First-principles data

Crystal, Space group, System, Functional, Remark, Phonon thermal conductivity at 200 K [W m⁻¹ K⁻¹], Phonon thermal conductivity at 400 K [W m⁻¹ K⁻¹], Phonon thermal conductivity at 600 K [W m⁻¹ K⁻¹]
wurtzite AlN, "P63mc, no. 186", "Li_i defect, q = +1, defect density 1×10²⁰ cm⁻³, without phonon-carrier scattering, orientational average", HSE06 (partly with r2SCAN force constants) + T-matrix and Boltzmann transport, the same calculation in r2SCAN missed its lab check on dopants that give free carriers; the defect's scattering is probably a little low, 434, 169, 108
ZnInGaO4, "R3m, no. 160", "As_In defect, ordered supercell, charge state 0, 1E+20 defects/cc, isotropic average", PBEsol (partly with r2SCAN force constants) + T-matrix and Boltzmann transport, "the same calculation in r2SCAN missed its lab check; the real, disordered material conducts heat much less well", 31.0, 14.0, 9.04
4H-SiC, -, "In_C defect, polytype 4H, C h-site, defect charge +2, spin 2S = 3, no carrier-phonon scattering, N_def = 1×10²⁰ cm⁻³, orientational average", HSE06 (partly with r2SCAN force constants) + T-matrix and Boltzmann transport, "the same calculation in r2SCAN missed its lab check on dopants that give free carriers; the defect's scattering is probably a little low; leaves out scattering by the defect's spin or reorientation; from a small supercell, whose images affect the defect strongly", 201, 120, 89.6
alpha-Al2O3, -, "H_i defect, q = +1, defect density 1×10²⁰ cm⁻³, without phonon-carrier scattering, orientational average", r2SCAN + T-matrix and Boltzmann transport, this method missed its lab check on dopants that give free carriers; the defect's scattering is probably a little low, 67.3, 25.5, 16.4
cubic AlAs, -, "Ru_Al defect, 1E20 defects/cc, defect charge +1, free-carrier scattering off", PBEsol (partly with r2SCAN force constants) + T-matrix and Boltzmann transport, the same calculation in r2SCAN missed its lab check on dopants that give free carriers; the defect's scattering is probably a little low, 51.9, 28.8, 19.8
monoclinic HfO2, P21/c, "P on O's site, threefold O site, charge +5, P relaxed off the site, like an interstitial beside a vacancy, no free-carrier scattering, 1e20 defects/cm³, averaged over directions", HSE06 (partly with r2SCAN force constants) + T-matrix and Boltzmann transport, the same calculation in r2SCAN missed its lab check on dopants that give free carriers; the defect's scattering is probably a little low; the host's anharmonic force constants fit less well than usual, 12.1, 7.11, 5.24
ZB InP, -, "Li_i defect, 1E20 defects/cc, defect charge +1, free-carrier scattering off", r2SCAN + T-matrix and Boltzmann transport, this method missed its lab check on dopants that give free carriers; the defect's scattering is probably a little low, 63.4, 31.3, 19.5
diamond cubic Si, Fd-3m, "interstitial Li, charge +1, no free-carrier scattering, 1e20 defects/cm³", HSE06 (partly with r2SCAN force constants) + T-matrix and Boltzmann transport, the same calculation in r2SCAN missed its lab check on dopants that give free carriers, 253, 105, 66.6
cubic BAs, -, "Ni_i defect, neutral point defects, number density 1·10²⁰ cm⁻³", HSE06 (partly with r2SCAN force constants) + T-matrix and Boltzmann transport, the same calculation in r2SCAN missed its lab check, 273, 210, 170
diamond-cubic Ge, "Fd-3m, no. 227", "F_i defect, 1E20 defects/cc, defect charge -1, free-carrier scattering off", HSE06 (partly with r2SCAN force constants) + T-matrix and Boltzmann transport, the same calculation in r2SCAN missed its lab check on dopants that give free carriers, 81.5, 40.9, 27.2
cubic BP, -, "H_P defect, neutral charge state, relaxed off-site H, defect density 1e20 cm^-3", HSE06 (partly with r2SCAN force constants) + T-matrix and Boltzmann transport, "the same calculation in r2SCAN missed its lab check; from a small supercell, whose images affect the defect strongly", 249, 124, 91.1
C, "Fd-3m, no. 227", "Ca_C defect, 1E20 defects/cc, defect charge -2, free-carrier scattering off", r2SCAN + T-matrix and Boltzmann transport, this method missed its lab check on dopants that give free carriers, 602, 429, 383